alpha-quartz SiO2 (space group P3221), As on Si's site next to interstitial O, charge -1, atom: Si with 5 O at 1.67 to 1.87 Å, 1.7 Å from the defect by r2SCAN meta-GGA -> net Bader charge on Si in the ground state 3.22 e, Bader charge difference Δq of Si (defective minus pristine crystal) -0.01 e